First-principles data

PBEsol+DMFT predicts that Zn substituting for Ga in L12 Fe3Ga (Pm-3m) (1 in 8) has a maximum long-time d-shell magnetic moment in the paramagnetic phase of 1.803 μB and a largest unscreened (instantaneous) d-shell local moment of 2.336 μB.

PBEsol+DMFT gives BaMn2Bi2 (P21/m, #11) (remark: not the ground state) a maximum long-time d-shell magnetic moment in the paramagnetic phase of 3.940 μB and a largest unscreened (instantaneous) d-shell local moment of 4.016 μB.